With r2SCAN+rVV10 and r2SCAN, we obtain for YSb₃S₆ [P2₁/m] a strongest infrared line wavenumber of 179 cm^-1, an intensity of the strongest infrared line of 1414 km/mol, an IR intensity summed over all modes of 6022 km/mol and a highest LO frequency of the IR-active modes of 361 cm^-1.
With r2SCAN+rVV10 and r2SCAN, we obtain for BiSb₃Te₆ [R3m] a strongest infrared line wavenumber of 63 cm^-1, an intensity of the strongest infrared line of 7316 km/mol, an IR intensity summed over all modes of 8000 km/mol and a highest LO frequency of the IR-active modes of 171 cm^-1.
With r2SCAN+rVV10 and r2SCAN, we obtain for V2O5 [Pnma] a strongest infrared line wavenumber of 514 cm^-1, an intensity of the strongest infrared line of 2555 km/mol, an IR intensity summed over all modes of 9667 km/mol and a highest LO frequency of the IR-active modes of 1111 cm^-1.
With r2SCAN+rVV10 and HSE06, we obtain for MgCr₂Te₄ [Fd3̄m] a strongest infrared line wavenumber of 253 cm^-1, an intensity of the strongest infrared line of 810 km/mol, an IR intensity summed over all modes of 1002 km/mol and a highest LO frequency of the IR-active modes of 268 cm^-1.
Calculations on LaTiNbO₆ [C2] with DFT (r2SCAN) yield a strongest infrared line wavenumber of 315 cm^-1, an intensity of the strongest infrared line of 1685 km/mol, an IR intensity summed over all modes of 12453 km/mol and a highest LO frequency of the IR-active modes of 799 cm^-1.
Calculations on bismuth oxyiodate [Pca2₁] with r2SCAN+rVV10 and r2SCAN yield a strongest infrared line wavenumber of 624 cm^-1, an intensity of the strongest infrared line of 1139 km/mol, an IR intensity summed over all modes of 6108 km/mol and a highest LO frequency of the IR-active modes of 776 cm^-1.
With r2SCAN+rVV10 and r2SCAN, we obtain for C₇H₃N₂O₆Rb [C2/c] a strongest infrared line wavenumber of 1338 cm^-1, an intensity of the strongest infrared line of 1046 km/mol, an IR intensity summed over all modes of 4558 km/mol and a highest LO frequency of the IR-active modes of 3220 cm^-1.
Calculations on NaPt₂Se₃ [P6₃mc] with DFT (r2SCAN) yield a strongest infrared line wavenumber of 223 cm^-1, an intensity of the strongest infrared line of 92.8 km/mol, an IR intensity summed over all modes of 444 km/mol and a highest LO frequency of the IR-active modes of 229 cm^-1.
With DFT (r2SCAN), we obtain for Nb₂Ir₂GaSb [I4̄2d] a strongest infrared line wavenumber of 203 cm^-1, an intensity of the strongest infrared line of 1626 km/mol, an IR intensity summed over all modes of 2672 km/mol and a highest LO frequency of the IR-active modes of 263 cm^-1.
Calculations on SrAsS3 [P21/c] with r2SCAN+rVV10 and r2SCAN yield a strongest infrared line wavenumber of 429 cm^-1, an intensity of the strongest infrared line of 201 km/mol, an IR intensity summed over all modes of 1110 km/mol and a highest LO frequency of the IR-active modes of 460 cm^-1.
With DFT (r2SCAN), we obtain for AgZnGaS₃ [Cm] a strongest infrared line wavenumber of 284 cm^-1, an intensity of the strongest infrared line of 435 km/mol, an IR intensity summed over all modes of 1621 km/mol and a highest LO frequency of the IR-active modes of 410 cm^-1.
Calculations on cadmium sulfate [Cmcm] with DFT (r2SCAN) yield a strongest infrared line wavenumber of 1001 cm^-1, an intensity of the strongest infrared line of 1287 km/mol, an IR intensity summed over all modes of 3842 km/mol and a highest LO frequency of the IR-active modes of 1248 cm^-1.